Simulation summary

## NiAs-type aluminum phosphide
r²SCAN results
formation energy: -0.4 eV atom⁻¹
measured: AlP (sphalerite, F-43m): formation enthalpy -166.6 kJ/mol

## orthorhombic LaScO3 (Pnma)
r2SCAN+rVV10 results
formation energy: -3.9 eV atom⁻¹

## Sc3PS2 (Immm, no. 71)
r²SCAN results
formation energy: -2.0 eV atom⁻¹

## CoAgF6 (P-1, no. 2)
r2SCAN+U results
formation energy: -1.6 eV atom⁻¹

## Nb4Ag2O11 (Cc, no. 9)
HSE06 results
formation energy: -2.3 eV atom⁻¹

## Cu2IrHf3 (P-3m1, no. 164)
r²SCAN results
formation energy: -0.5 eV atom⁻¹

## Mg7La2 (R-3m, no. 166)
r2SCAN+rVV10 results
formation energy: -0.1 eV atom⁻¹

## Pb3GeI8 (R-3m)
r2SCAN+rVV10 results
formation energy: -0.6 eV atom⁻¹

## Pd3Lu (Pm-3m, no. 221)
r²SCAN results
formation energy: -0.9 eV atom⁻¹

## YSc3O6 (Ia-3)
PBE0 results
formation energy: -3.7 eV atom⁻¹

## Ca3CuZr4As8O32 (Fmm2, no. 42)
B3LYP results
formation energy: -2.2 eV atom⁻¹

## ErFe5Al7 (Imm2)
r²SCAN results
formation energy: -0.4 eV atom⁻¹

## MnW2B2 (P4/mbm, no. 127)
r²SCAN results
formation energy: -0.4 eV atom⁻¹

## zirconium silicon telluride (P4/nmm, no. 129)
r2SCAN+D4 results
formation energy: -0.9 eV atom⁻¹

## WYO4Br (P-1, no. 2)
HSE06 results
formation energy: -2.6 eV atom⁻¹

## Nb2LiO4 (Pnnm, no. 58)
r²SCAN results
formation energy: -2.6 eV atom⁻¹

## HfTeSe (P21/m, no. 11)
r2SCAN+rVV10 results
formation energy: -1.3 eV atom⁻¹

## Sn3AgK (I4mm, no. 107)
r2SCAN+rVV10 results
formation energy: -0.2 eV atom⁻¹

## CoTaTe2 (P21/c)
r2SCAN+rVV10 results
formation energy: -0.3 eV atom⁻¹

## Y3C2 (Fddd, no. 70)
r2SCAN+rVV10 results
formation energy: -0.4 eV atom⁻¹

## Zn4CdO5 (Cc, no. 9)
r²SCAN results
formation energy: -1.5 eV atom⁻¹

## Ta4Ba3Ra2O15 (P-3m1, no. 164)
r²SCAN results
formation energy: -3.3 eV atom⁻¹

## Ta4Ag2O11 (R-3c, no. 167)
HSE06 results
formation energy: -2.5 eV atom⁻¹

## Ga2Sr3As4 (C2/c, no. 15)
r²SCAN results
formation energy: -1.1 eV atom⁻¹

## SnNi2Hf2 (P42/mnm, no. 136)
r²SCAN results
formation energy: -0.6 eV atom⁻¹

## B32 ZnLi
r²SCAN results
formation energy: -0.2 eV atom⁻¹

## LaMo6Se8 (R-3)
r²SCAN results
formation energy: -0.9 eV atom⁻¹

## TcHf3Sr24O32 (Pm-3m, no. 221)
r²SCAN results
formation energy: -3.1 eV atom⁻¹

## SnIn6Pt2Pr (I4/mmm, no. 139)
r2SCAN+rVV10 results
formation energy: -0.6 eV atom⁻¹

## Ge12Sb6NTe24 (Cm, no. 8), non-spin-polarized
r2SCAN+rVV10 results
formation energy: 0.0 eV atom⁻¹

## Ti6CN3 (P21/m, no. 11)
r²SCAN results
formation energy: -1.4 eV atom⁻¹

## rutile manganese dioxide
r2SCAN+U results
formation energy: -1.8 eV atom⁻¹
measured: formation enthalpy -520 kJ/mol (pyrolusite, 298 K)